| Crystal | System | Method | Remark | Initial-state shift in Sc 2p core-electron binding energy (ΔCEBE) from its perfect-crystal value, for a single atom 1.3 Å from the defect center [eV] | Initial-state ΔEB(Sc 2p) w.r.t. perfect crystal (one atom at r = 2.9 Å from defect center, 4th highest value of 4 site types at this r) [eV] | Initial-state Sc 2p core-level binding energy shift relative to pristine bulk for an atom 2.9 Å from the defect center (3rd highest value among 4 inequivalent site types at that distance) [eV] | Sc 2p BE shift vs. defect-free bulk in the initial-state approximation (single atom 2.9 Å from the defect centre, 2nd highest in value of 4 environments at this distance) [eV] | Initial-state Sc 2p core-level binding-energy shift relative to the perfect crystal (single atom 2.9 Å from the defect center, highest value among 4 inequivalent sites at that distance) [eV] | Initial-state shift in Sc 2p core-electron binding energy (ΔCEBE) from its perfect-crystal value, for a single atom 3.6 Å from the defect center [eV] |
|---|---|---|---|---|---|---|---|---|---|
| cubic Sc2O3 | defect pair of O-site F and a vacancy on the O sublattice (F_O–V_O), in the q = +1 charge state | r2SCAN | such values missed their lab check, which had only other elements | 0.36 | -0.13 | -0.06 | 0.37 | 0.43 | 0.36 |